Substitutional vanadium on the silicon site in orthorhombic disilicon dinitride oxide (Si2N2O) [Cmc2_1, #36] (charge 0, spin 1/2, about C1 symmetry, nucleus: Si with 1 O at 1.62 Å and 3 N at 1.71 to 1.73 Å, 2.97 Å from the atom with the most spin) was studied in r2SCAN on HSE06 geometries (remark: the isotropic part lacks core polarization), where its isotropic ²⁹Si hyperfine coupling a equals -19.4 MHz and its axial ²⁹Si hyperfine coupling b (A∥ = a + 2b) equals -1.32 MHz.
Within PBEsol on HSE06 geometries, the Se(Si)–Se(Si) pair in silicon-I (charge +1, spin 1/2, about D3d symmetry, nucleus: Si with 4 Si at 2.35 to 2.37 Å, 2.35 Å from the atom with the most spin, mean of 12 alike) (remark: probably depends on the cell's size; sensitive to the k-mesh; the isotropic part lacks core polarization) is found to have an isotropic ²⁹Si hyperfine coupling a of 2.54 MHz and an axial ²⁹Si hyperfine coupling b (A∥ = a + 2b) of -0.26 MHz.